First-principles data

LDA gives SiTe₂ (silicon ditelluride) (I4/mcm, no. 140) (under 4.5 GPa pressure) a V/N of 23.4 Å³ per atom. r2SCAN predicts that Hg₂S₆SeTeZn₆ (Imm2, no. 44) (ε_biax = +1.6% in the (001) plane) has a V/N of 22.8 Å³ per atom.